Calculated properties

| Compound | Space group | Case | Functional | Surface energy [J/m²] |
|---|---|---|---|---|
| (11-20)-oriented ordered Mg0.25Hg0.25Zn0.5S surface | R3m, no. 160 | 5.9 Å film | PBEsol | 0.43 |